{"compound": "an extra Cu atom in amorphous SiBCN with 8% H", "system": "charge -1, Fermi level at mid-gap, mean over cells' lowest sites", "method": "HSE06 on r²SCAN geometries", "remark": "not checked against measurements; the glass is a bond-switching model; the guest binds to a flaw of the glass in some cells; the glass settled further in some cells", "E_sol vs. isolated Cu atom [eV]": -2.87}